Computed values

At the MACE-MPA-0 (machine-learned potential) level, CuPdIn (space group C2/m) shows a lowest optical phonon frequency at Γ (imaginary shown as negative) of 55.69 1/cm.

According to rVV10, InGeS₃ (space group C2/m) (ε_biax = -1% in the (001) plane) has a ΔE vs. the undeformed cell of 0.825 meV atom⁻¹ and a direction-averaged in-plane stress σip (positive for tension) of -0.560 GPa.

According to PBEsol+SOC, Sr2MgZn (space group P4/mmm) has a bulk modulus K of 24 GPa.

At the r2SCAN meta-GGA level, LaPtSb (space group F-43m) shows a bulk modulus K of 92 GPa.